| Formula | Space group | Functional | ε_elec from r2SCAN |
|---|---|---|---|
| rhombohedral MgAl2S4 | R3m, rhombohedral | DFT-r2SCAN | 5.35 |